First-principles data

formula, symmetry, system, functional, result
TiSe2, P4_2/mnm, -, PET-OMAD-S (machine-learned potential), lowest zone-center optical phonon frequency (negative if imaginary) 26.07 cm-1
MgHg6Te7, R3m, "+1.6% [0001] uniaxial strain, lateral dimensions fixed", r²SCAN, average nearest-neighbor distance 2.851 Å; minimum first-shell distance around Te 2.822 Å; longest Te–neighbour distance in the first coordination sphere 2.882 Å
Fe3CoNi2, Pmmm, -, PBEsol, enthalpy of formation -0.01 eV atom⁻¹
ZrSn2S4Se2, Cm, "+1.5% biaxial strain in (010), no Poisson relaxation", r2SCAN50, calculated smallest valence-to-conduction band gap at the same k-point 4.066 eV
MgLuCu2, Fm-3m, -, HISS, mean atomic volume 18.0 Å3/atom
GaSbSSe3, P1, -, PBEsol, calculated band gap 0.82 eV
Ba3GeS3O2, Cmm2, -, HSE06, calculated band gap 3.66 eV
Mg2BN2Br, C2/c, at p = 4 GPa, r²SCAN, lowest zone-center optical phonon frequency (negative if imaginary) 69.75 cm-1; average high-frequency dielectric constant 3.566; isotropically averaged refractive index n(λ → ∞) 1.888
K2ZnPbO4, P2/m, -, HISS+SOC, calculated band gap 3.58 eV
HgCd3S4, R3m, lattice parameters set to HgZn3S4 values, r2SCANh, calculated band gap 1.82 eV
LaZn2Al2, P4/mmm, -, r²SCAN, density 5.433 g/cc; average nearest-neighbor distance 2.681 Å; unit cell dimension a 4.197 Å; c 5.615 Å; mean distance d_avg of the 16 nearest atoms from the La site 3.360 Å
VZr2Se2S4, C2/m, -, r2SCAN+D3(BJ), enthalpy of formation -1.46 eV atom⁻¹